| Crystal | Symmetry | Case | Method | Remark | Result |
|---|---|---|---|---|---|
| MoTe₄W | P2₁/m, no. 11 | +2.4% biaxial strain parallel to (001), zero out-of-plane strain | rVV10 | doubtful | elastic strain energy 14.52 meV per atom |
| H₃MnNa | Pm-3m, no. 221 | +1.5% biaxial strain parallel to (111), zero out-of-plane strain | MS2 | not the ground state; doubtful: it includes the strain energy of another functional's geometry | elastic strain energy -0.905 meV per atom |
| LiMg₂Pt | Fm-3m, no. 225 | under biaxial strain of +0.5% in the (001) plane | PET-OMAD-S (machine-learned potential) | - | elastic strain energy 0.200 meV per atom; average of the two in-plane principal stresses (tension taken as positive) 0.402 GPa |
| GeSi₁₀Sn | Cm, no. 8 | under biaxial strain of +1.2% in the (001) plane | GGA-PBEsol | - | elastic strain energy 3.574 meV per atom; average of the two in-plane principal stresses (tension taken as positive) 2.224 GPa |
| SnGeSSe | - | sheet, +2% uniaxial strain along a shortest lattice vector, other dimensions held | PET-OMat-S (machine-learned potential) | - | elastic strain energy 1.963 meV per atom; uniaxial stress (tension positive) 1.398 N/m |
| dipotassium trisulfide (K₂S₃) | Cmc2₁, no. 36 | under biaxial strain of -1.5% in the (001) plane | GGA-PBEsol | - | elastic strain energy 1.532 meV per atom; average of the two in-plane principal stresses (tension taken as positive) -0.632 GPa |
| GaIn₃Te₄ | I422, no. 97 | -1.6% axial strain in the [001] direction | GGA-PBEsol | - | elastic strain energy 1.441 meV per atom; stress along the uniaxial loading direction (positive for tension) -0.958 GPa |
| AsBrCdHg | R3m, no. 160 | -2.4% axial strain in the [0001] direction | GGA-PBE | - | elastic strain energy 2.536 meV per atom; stress along the uniaxial loading direction (positive for tension) -0.996 GPa |
| MnNi₃Pt₃Ru | P4mm, no. 99 | under biaxial strain of +3% in the (001) plane | SevenNet-0 (machine-learned potential) | doubtful: it relaxed to a cell whose proportions differ from the given one's by over 8% | elastic strain energy 6.261 meV per atom; average of the two in-plane principal stresses (tension taken as positive) 2.777 GPa |
| δ3-molybdenum mononitride | - | under biaxial strain of -1% in the (0001) plane | PET-OMAD-S (machine-learned potential) | - | elastic strain energy 3.310 meV per atom; average of the two in-plane principal stresses (tension taken as positive) -5.541 GPa |
| MgO₃Zn₂ | Cm, no. 8 | +0.8% axial strain in the [100] direction | rigid-ion Morse (force field) | - | elastic strain energy 0.222 meV per atom; stress along the uniaxial loading direction (positive for tension) 0.753 GPa |
| pyrargyrite Ag3SbS3 | R3c | +1.2% biaxial strain in the (0001) plane | LDA | - | elastic strain energy 0.305 meV per atom; average of the two in-plane principal stresses (tension taken as positive) 0.201 GPa |
| MoO₁₂W₃ | I4mm, no. 107 | +1.5% biaxial strain parallel to (100), zero out-of-plane strain | PET-OMat-S (machine-learned potential) | - | elastic strain energy 8.849 meV per atom; average of the two in-plane principal stresses (tension taken as positive) 6.244 GPa |
| atokite (Pd₃Sn) | - | -0.5% axial strain in the [111] direction | MACE-MPA-0+D3(BJ) (machine-learned potential) | - | elastic strain energy 0.261 meV per atom; stress along the uniaxial loading direction (positive for tension) -1.044 GPa |
| 4H-carborundum | P6₃mc, no. 186 | under biaxial strain of +1.5% in the (0001) plane | non-SCC DFTB (tight binding) | - | elastic strain energy 7.216 meV per atom; average of the two in-plane principal stresses (tension taken as positive) 6.839 GPa |
| trigermanium tetranitride (Ge₃N₄) | I-43d, no. 220 | under biaxial strain of -0.75% in the (110) plane | MACE-MPA-0 (machine-learned potential) | - | elastic strain energy 1.508 meV per atom; average of the two in-plane principal stresses (tension taken as positive) -2.751 GPa |
| B20 ruthenium monosilicide | - | under biaxial strain of +2% in the (001) plane | PET-MAD-S 1.6 (machine-learned potential) | - | elastic strain energy 6.676 meV per atom; average of the two in-plane principal stresses (tension taken as positive) 4.046 GPa |
| MnP-type platinum monogermanide | - | under biaxial strain of -0.5% in the (001) plane | SevenNet-0 (machine-learned potential) | - | elastic strain energy 0.303 meV per atom; average of the two in-plane principal stresses (tension taken as positive) -0.540 GPa |
| As₂Ba₂O₂Zn₃ | I4/mmm, no. 139 | under biaxial strain of +1.5% in the (100) plane | PET-MAD-S 1.6 (machine-learned potential) | - | elastic strain energy 3.045 meV per atom; average of the two in-plane principal stresses (tension taken as positive) 1.665 GPa |
| Al₂Ga₂InN₅ | R3m, no. 160 | +2% biaxial strain parallel to (0001), zero out-of-plane strain | SevenNet-l3i5 (machine-learned potential) | - | elastic strain energy 12.94 meV per atom; average of the two in-plane principal stresses (tension taken as positive) 10.06 GPa |
| AlNbRu₂ | P4/mmm, no. 123 | +1.2% axial strain in the [100] direction | MACE-MPA-0 (machine-learned potential) | - | elastic strain energy 2.089 meV per atom; stress along the uniaxial loading direction (positive for tension) 3.673 GPa |
| AsCs₂SeY | P-6m2, no. 187 | under biaxial strain of +1% in the (0001) plane | SevenNet-l3i5+D3(BJ) (machine-learned potential) | - | elastic strain energy 1.977 meV per atom; average of the two in-plane principal stresses (tension taken as positive) 0.704 GPa |
| In₈SSeTe₆ | Cmm2, no. 35 | -1.5% axial strain in the [010] direction | GGA-PBE | - | elastic strain energy 0.668 meV per atom; stress along the uniaxial loading direction (positive for tension) -0.437 GPa |
| Cu₄In₃Sn | Pmm2, no. 25 | -1.2% axial strain in the [001] direction | MACE-MPA-0 (machine-learned potential) | - | elastic strain energy 0.557 meV per atom; stress along the uniaxial loading direction (positive for tension) -0.818 GPa |
| O₄RuTi | P2₁/c, no. 14 | under biaxial strain of +1% in the (010) plane | MACE-MPA-0 (machine-learned potential) | - | elastic strain energy 2.439 meV per atom; average of the two in-plane principal stresses (tension taken as positive) 3.858 GPa |
| As₂Ga₅Sb₃ | R3m, no. 160 | under biaxial strain of -2% in the (0001) plane | GGA-PBEsol | - | elastic strain energy 9.150 meV per atom; average of the two in-plane principal stresses (tension taken as positive) -2.776 GPa |
| scandium sesquioxide (Sc₂O₃) | P-3m1, no. 164 | +1.2% axial strain in the [11-20] direction | PET-MAD-S 1.6 (machine-learned potential) | - | elastic strain energy 0.108 meV per atom; stress along the uniaxial loading direction (positive for tension) 0.323 GPa |
| C₆CdCs₂FeN₆ | Fm-3m, no. 225 | +2.4% biaxial strain parallel to (001), zero out-of-plane strain | GGA-PBE | - | elastic strain energy 6.743 meV per atom; average of the two in-plane principal stresses (tension taken as positive) 2.224 GPa |
| NaH₂AlCO₅ | Imma, no. 74 | +2% axial strain in the [001] direction | GGA-PBEsol | - | elastic strain energy 0.768 meV per atom; stress along the uniaxial loading direction (positive for tension) 1.379 GPa |
| LiBiO3 | R-3c | -2% biaxial strain in the (0001) plane | SevenNet-l3i5 (machine-learned potential) | - | elastic strain energy 5.777 meV per atom; average of the two in-plane principal stresses (tension taken as positive) -3.736 GPa |
| Si₉Sn₇ | R3m, no. 160 | under biaxial strain of -1.5% in the (0001) plane | SevenNet-l3i5 (machine-learned potential) | - | elastic strain energy 3.845 meV per atom; average of the two in-plane principal stresses (tension taken as positive) -1.565 GPa |
| Al₂GaInP₄ | P3m1, no. 156 | under biaxial strain of +1.5% in the (0001) plane | PET-OMat-S (machine-learned potential) | - | elastic strain energy 4.954 meV per atom; average of the two in-plane principal stresses (tension taken as positive) 2.325 GPa |